At the RPBE//r2SCAN+rVV10 level, the etch step (*N)2(*NH)Si(OH) + HF(g) + HF(g) → (*N)(*NH)SiF(OH) + *NH + HF(g) (HF breaking the Si-N back bond (to *N), with a second HF as the proton's relay) on β-phase Si₃N₄ (0001) surface functionalized with OH at 6.0 groups/nm² and NH at 6.0 groups/nm² (1.50 nm² supercell) (remark: r2SCAN+rVV10 missed its lab check on barriers; a higher saddle may lie on the way; the saddle may be that of another motion; the surface is metastable, as it has a lower form) shows an E_act (adsorbed reactants → TS) of 1.29 eV, an E(TS) − E(separated reactants) of 0.82 eV and a reverse activation barrier with respect to the adsorbed final state of 0.41 eV. According to r2SCAN+rVV10, the reaction O-SbI2* + H2O → O-SbI(OH)* + HI (co-reactant's ligand exchange; following O-H* + SbI3 → O-SbI2* + HI; the grafted Sb is bonded to one O of the surface) on α-cristobalite SiO2(101) with 4.9 single silanols per nm² (1.63 nm² cell) (remark: this method missed its lab check on barriers; a lower path may exist) has a barrier height referenced to the adsorbed state of 1.10 eV, an apparent activation energy (TS relative to the separated reactants) of 0.36 eV, an Eb,rev referenced to the adsorbed products of 0.05 eV and an overall energy barrier including desorption (largest rise from any state to a later one) of 1.34 eV. According to RPBE//r2SCAN+rVV10, the etch step (*Si)(*SiH)2SiF + HF(g) + NH3(g) → (*SiH)2SiF2 + *SiH + NH3(g) (HF breaking the Si-Si back bond, with NH3 as the proton's relay) on Si(110), with one H on each top Si atom (1.25 nm² cell) (remark: r2SCAN+rVV10 missed its lab check on barriers; the saddle may be that of another motion) has an E_act (adsorbed reactants → TS) of 1.60 eV, an E(TS) − E(separated reactants) of 1.07 eV, a reverse activation barrier with respect to the adsorbed final state of 1.70 eV and an overall energy barrier (largest increase from any state to a subsequent one, including desorption) of 1.60 eV.